| crystal | space group | case | method | remark | conduction band minimum below the vacuum level [eV] |
|---|---|---|---|---|---|
| Ag2CdSiS2Se2 | Fmm2 | (110) surface, 11.3 Å film | DFT (PBEsol) | - | 4.91 |
| ordered Hf0.5Zr0.5O2 | Pc | (010) surface plane, 15.1 Å thick | DFT (PBEsol) | - | 3.61 |
| silver indium zirconium telluride AgInZrTe3 | P21/m | (010) surface plane, 4.1 Å thick | DFT (LDA) | - | 4.61 |
| ordered Ge0.75Si0.25C | Cm | (010) surface plane, 13.0 Å thick | mBEEF | - | 5.09 |
| Sc2Sb2Se3Te3 | Cm | sheet, number of layers: 2 | DFT (LDA) | doubtful | 4.23 |
| scheelite-type RbReO4 | - | (001) surface plane, 6.5 Å thick | BEEF-vdW | - | 3.27 |
| scandium gallium aluminum oxide ScGaAl2O6 | P-3m1 | (10-10) surface plane, 5.4 Å thick | vdW-DF2 | - | 4.52 |
| rubidium gadolinium telluride RbGdTe4 | P4/nbm | (100) surface plane, 6.8 Å thick | DFT (r2SCAN) | - | 3.88 |